Calculated properties

| Compound | Space group | Theory | Calculated energy gap [eV] |
|---|---|---|---|
| orthorhombic B4 Lu2 Rh5 | Fmmm | HISS+SOC | 0.0 |
| tetragonal Ag1 Ca1 F1 Te1 | P4/nmm | SOGGA | 1.2 |